Simulation summary

Calculations on substitutional In on the Pb site (In_Pb) in SrPb₂Te₃ in C2/m (1 of 10 replaced) with r2SCAN yield a substitutional energy of 0.71 eV. Calculations on the (100) facet of SrBe₂PAs in I4mm (7.4-Å-thick slab) with HSE06 (remark: doubtful: the cells may differ in a second way, such as a distortion that only some of them made, so their differences needn't come from the stated change) yield a calculated bandgap energy of 1.38 eV. With PBEsol, we obtain for substitutional Se on the Cl site (Se_Cl) in matlockite-type CaFCl (+1.2% (001) epitaxial strain, dopant fraction 1/8) a length of lattice vector a of 3.892 Å, a c-axis lattice parameter of 6.790 Å, a ⟨d⟩ from the doped site to its 13 NNs of 3.141 Å and a relative change in volume per atom of 1.992 %. With PBEsol, we obtain for V2AgS4 in Imm2 an atomic volume of 18.5 Å³ per atom. With HSE06, we obtain for a neutral vacancy on the N sublattice (V_N) (next to 3 Ga and 1 In) in In₂Ga₄N₅As in P3 (36-atom host supercell) (remark: doubtful) a total spin moment ms of the cell of 0.000 μB and a largest atomic spin magnetic moment of 0.000 μB. Calculations on substitutional Pd on the Au site (Pd_Au) in Ba₂AuAg₃Sn₄ in P-4m2 (1 of 4 replaced) with r2SCAN yield a density of states within about 0.4 eV of the Fermi energy of 0.465 states/eV per atom. Calculations on substitutional Fe on the Co site (Fe_Co) in CoCuF₆ in R-3 (1 of 4 replaced) with r²SCAN+rVV10 (remark: doubtful: it includes the strain energy of another functional's geometry) yield a substitutional energy of -2.80 eV. Calculations on Sb substituting for B in cubic BAs in F-43m (1 in 27) with SevenNet-l3i5 (machine-learned potential) yield a substitutional energy of 1.85 eV.